crystal & system & method & remark & d(H–O) of the new bond in the product [Å] & d(O–Si) of the new bond in the product [Å] \\
\hline
amorphous SiO2 with 4.1 OH per nm² & reaction EtOH → OEt* + H* (by O-H scission, opening one of the surface's Si-O bonds; EtOH = ethanol), 1.45 nm² cell & r2SCAN+rVV10 & one patch of a glass that a learned potential made; the slab has a lower form & 0.97 & 1.62 \\